Calculated properties

Compound	Symmetry	System	Method	Remark	Electron effective mass m* [m₀]	experiment
CaSnMoO6	P312	-	LAK	-	0.93	-
SnSiO<sub>4</sub>	P-3m1	-	PBEsol+U	-	0.42	-
PbSrZr2O6	I-42m	-	r²SCAN	doubtful	0.51	-
Al6P4SbAs	Pm	-	LAK	doubtful	0.33	-
Pb<sub>2</sub>TiSnO<sub>6</sub>	Pmm2	+0.75% biaxial strain in the (100) plane	revPBE	-	0.58	-
ScGaN2	P3m1	on the lattice of InGaN2	r²SCAN	-	0.22	-
Si<sub>2</sub>As<sub>2</sub>O	Cmc2<sub>1</sub>	-0.75% biaxial strain in the (100) plane	GGA-PBEsol	-	0.37	-
W4S7Se	P3m1	+5.4% shear strain between [1-100] and [0001]	PBE+D3(BJ)	doubtful: the k-points may have missed a band edge, or a crossing of bands	0.56	-
YGa<sub>2</sub>N<sub>3</sub>	C2/c	on the lattice of YSc2N3	mBJ	-	0.18	-
Sn<sub>6</sub>MgZnO<sub>8</sub>	-	2D form, +1% biaxial strain in its plane	r²SCAN	-	0.71	-
PtTe<sub>2</sub>	-	2D form, +2.25% uniaxial strain along a shortest lattice vector	r²SCAN	doubtful	0.39	-
Sc<sub>2</sub>InGaO<sub>6</sub>	R3	+1.5% uniaxial strain along [1-100]	GGA-PBEsol	-	0.42	-
SiO<sub>2</sub>	P6<sub>3</sub>22	-	GGA-PBEsol	-	0.57	SiO2 (amorphous): electron mass 0.5 m_e (film, tunnelling effective mass, thermally grown thin oxide, Fowler-Nordheim tunnelling)
4H-SiC	P6<sub>3</sub>mc	-1.5% biaxial strain in the (10-10) plane, other dimensions held	GGA-PBEsol	-	0.34	unstrained SiC (4H, P63mc): electron mass 0.36 m_e (300 K)
CdZnSn2O6	R3	-0.8% biaxial strain in the (0001) plane	LDA	-	0.16	-
Ga<sub>3</sub>Al<sub>3</sub>Sb<sub>3</sub>Bi<sub>2</sub>As	Cm	at 3 GPa	LDA	doubtful	0.15	-
Ba<sub>2</sub>CdGe<sub>2</sub>O<sub>7</sub>	P-42<sub>1</sub>m	on the lattice of Ba2ZnGe2O7	GGA-PBEsol	-	0.38	-
K<sub>2</sub>Sb<sub>4</sub>S<sub>7</sub>	C2/c	-	GGA-PBEsol	-	0.63	-
ZrTiO<sub>4</sub>	Cmmm	-	LDA	doubtful	0.87	-
yavapaiite-type BaSnP<sub>2</sub>O<sub>8</sub>	-	-1.5% uniaxial strain along [010]	vdW-DF-C09	-	0.69	-
In<sub>2</sub>PI	R3m	at 0.5 GPa	PBE+D3	doubtful	0.39	-
LiAlCo<sub>4</sub>Se<sub>8</sub>	F-43m	-	GGA-PBEsol	doubtful: the gap is so narrow that the bands may be inverted	0.25	-
elpasolite-type Rb<sub>2</sub>NaAlF<sub>6</sub>	-	-	GGA-PBE	-	0.50	-
Y<sub>3</sub>Si<sub>6</sub>N<sub>11</sub>	P4bm	-2% uniaxial strain along [001]	mBJ	-	2.18	-
W<sub>2</sub>Mo<sub>2</sub>Se<sub>5</sub>Te<sub>3</sub>	P3m1	-2% uniaxial strain along [11-20]	rev-vdW-DF2	doubtful: the gap is so narrow that the bands may be inverted	0.68	-
γ-Si3N4	Fd-3m	-	PBE+D3	-	0.38	Si3N4 (amorphous): electron mass 0.5 m_e (film, approximate value)
KSrCO<sub>3</sub>F	P-6m2	-	LDA	-	0.58	-
Sc3B5N8	C2	-	GGA-PBE	-	1.03	-
IF<sub>3</sub>	Cmc2<sub>1</sub>	+1.5% shear strain between [001] and [010]	rev-vdW-DF2	-	2.96	-
GeSi<sub>4</sub>	R3m	+3% uniaxial strain along [0001], other dimensions held	LDA	-	0.27	-
Y<sub>2</sub>NBr<sub>3</sub>	Ibam	at 3 GPa	GGA-PBEsol	-	0.96	-
NaBiZrTiO<sub>6</sub>	Cm	-	WC	doubtful	2.53	-